First-principles data

[DD-PBE0 on HSE06 geometries] aluminum nitride, Hf(Al)–Vac(Al) pair, charge -1, spin 1/2, about C1 symmetry, nucleus: Al with 4 N at 1.87 to 1.90 Å, 1.87 Å from the atom with the most spin (remark: the isotropic part lacks core polarization): isotropic ²⁷Al hyperfine coupling a = -29.2 MHz, axial ²⁷Al hyperfine coupling b (A∥ = a + 2b) = 1.09 MHz
[PBEsol on HSE06 geometries] corundum (alumina), C(Al)–Y(Al) pair, charge 0, spin 1/2, about C1 symmetry, nucleus: Al with 6 O at 1.78 to 2.18 Å, 3.16 Å from the atom with the most spin, mean of 2 alike (remark: the isotropic part lacks core polarization): isotropic ²⁷Al hyperfine coupling a = 21.2 MHz, axial ²⁷Al hyperfine coupling b (A∥ = a + 2b) = 1.55 MHz